[LDA] ordered Ta1.5Nb0.5CSe2 [Cm] (remark: doubtful: it includes the strain energy of another functional's geometry): alloy formation enthalpy from the R-3m parent compounds Nb2CSe2 and Ta2CSe2 = -1.898 meV/atom